Crystal	Symmetry	Theory	Remark	Total magnetic moment per atom [μ_B/atom]
TiPt8	I4/mmm	DFT (PBE)	-	0.00
K2CuBi	Cmcm	HSEsol	-	0.00
NaTaO2(TeO3)	C2/m	DFT (r2SCAN)	-	0.00
BaZnIn	P63/mmc	DFT (r2SCAN)	-	0.20
CsFeSnSe3	Fmmm	r²SCAN+rVV10	-	0.00
LaMnNiP2	P4/nmm	r²SCAN+rVV10	-	0.00
TlLaOS2	P4/nmm	r²SCANh	-	0.00
RbAg4Br5	I-4	DFT (r2SCAN)	-	0.00
Co2Al3Si3	I-4m2	DFT (r2SCAN)	-	0.00
RbSm2Ag3Se5	Cmcm	r²SCAN+rVV10	4f moments left out	0.00
ordered FeGa0.5Al0.5	I4/mmm	DFT (r2SCAN)	-	0.00
vanadyl trifluoride (VOF3)	Cmcm	r²SCAN+D4	-	0.00
KPbBiF6	P-6	DFT (PBE)	-	0.00
ThOsGe3	I4mm	DFT (r2SCAN)	-	0.00
ZnSi4C3N2	Cmc21	DFT (r2SCAN)	-	0.00
KAc2CuSe4	Cmcm	r²SCAN+rVV10	-	0.00